Calculated properties

a-SiO$_{2}$ (4.1 OH/nm²), HfCl4 adsorbed on a full inhibitor layer of butanoic acid (bound by nPrCOOH + OH* → C4H7O2* + H2O; 3.4 per nm²), less one molecule per cell,, cell footprint 1.45 nm², gas pressure set to 10 Pa by transition-state theory on r²SCAN+rVV10 (remark: not checked against measurements; one patch of a glass that a learned potential made; the slab has a lower form; with estimated vibrations) -> log10 of the equilibrium fractional coverage by the intact molecule, ignoring reactions (250 °C) 0.0